First-principles data

## amorphous YSi, melt-quenched
GGA-PBEsol results
remark: a learned potential made the glass
minimum Si–Si nearest-neighbour separation: 2.26 Å
separation of the closest Si–Y pair: 2.65 Å
minimum Y–Y nearest-neighbour separation: 3.00 Å

## amorphous form of InGaZnO$_{4}$, Ga atom (bonded to 5 O; 3.85 Å from the defect) at interstitial H (charge -1; as H on metal; nearest metals Zn at 1.7 Å, Ga at 1.9 Å, In at 3.0 Å, In at 3.3 Å and Zn at 3.4 Å)
HSE06 on r²SCAN geometries results
remark: such values missed their lab check; a learned potential made the glass; usually not the lowest form at this charge
C_Q(⁷¹Ga): 6.9 MHz

## the gas-phase dissociative ionization e⁻ + GeOI2 → GeOI⁺ (rearranged) + I + 2 e⁻
PBE0-D3(BJ)//ωB97X-D3(BJ) results
remark: not checked against measurements
thermochemical threshold E$_{th}$(0 K): 10.34 eV

## aqueous reaction in which a water molecule, assisted by HF, cleaves the Si-Cl bond of SiCl$_{2}$(OH)-Cl, associative pathway, 3 additional explicit waters, etchant concentration 1 mol/L
B3LYP-D4/C-PCM results
remark: this method missed its lab check
ΔG(lower → upper point) at T = 25 °C using the barrier-determining pair from ωB97M-V: 46.0 kJ/mol